First-principles data

At the rVV10 level, C7H10O5 (P21) (at 2 GPa) shows a calculated minimum direct energy gap of 4.233 eV.

At the PBEsol level, Zn2SbTi3O8 (R-3m) shows a C33 of 297.6 GPa, a C44 of 60.04 GPa, a νH of 0.313, an isotropic aggregate VP of 6.516 km/s, a vt (polycrystal) of 3.401 km/s and a θD from elastic constants of 503.8 K.

According to r²SCAN, Al4BN4Sb (R3m) has a DOS within ~0.2 eV of EF of 0.098 states/eV per atom.

According to TASK, 2H-tungsten(IV) selenide (shear strain of +1.12% between the [11-20] and [1-100] directions) (remark: doubtful) has an average electron effective mass of 0.54 m₀.

According to HSE06, Mg2GaVO6 (R3) (remark: doubtful: it includes the strain energy of another functional's geometry) has a ΔEf of -2.47 eV/atom.

At the optB88-vdW level, PdS2Br6 (P-1) (at 8 GPa) shows a V/N of 22.4 A^3/atom.

At the LDA level, AgNiI4 (C2) (shear strain of +3% between the [010] and [100] directions) shows a maximum site-projected spin moment of 1.073 Bohr magnetons.

According to Stillinger-Weber (force field), ordered Hg0.4Zn0.6S0.4Se0.6 (Imm2) has a V/N of 23.6 A^3/atom.

According to rev-vdW-DF2, ordered In0.25Al0.75P0.75Sb0.25 (Pmm2) (+1% uniaxial deformation along [001]) (remark: doubtful) has a harmonic mean of the directional hole effective masses of 0.243 m₀.

According to HSE06, MgIr2CoC (P4/mmm) has a V/N of 12.8 A^3/atom.

According to MACE-MPA-0 (machine-learned potential), BaAuAg (C2/m) has a V/N of 30.0 A^3/atom.

At the HSE06 level, CoAg (R-3m) (biaxially strained by +1.6% in the (0001) plane) (remark: doubtful: the cells may be in different spin or electronic states, so their differences needn't come from the stated change) shows a net magnetic moment μ of 0.97 μ_B/atom.